| compound | space group | system | functional | DOS within ~0.2 eV of EF [states/eV per atom] | strain energy [meV/atom] | shear stress component [GPa] |
|---|---|---|---|---|---|---|
| Zn4RhIrSr2 | Amm2 | +3.38% [001]/[100] shear strain | DFT (PBEsol) | 0.514 | 1.134 | 0.528 |